Calculations on orthorhombic Zn2HgTe3 [I2_12_12_1] with r2SCAN+SOC yield an E_f of -0.30 eV per atom.
With DFT (PBEsol), we obtain for orthorhombic In2Al2NSb3 [Pmm2] an E_f of 0.02 eV per atom.